Simulation summary

GaAlSb$_{2}$ (P$\bar{4}$m2), magnesium at an interstitial site, an ordered alloy
functional: DD-RSH-CAM
remark: the guest may have taken a host atom's site
d$_{min}$(Mg–Sb), q = 0: 2.67 angstrom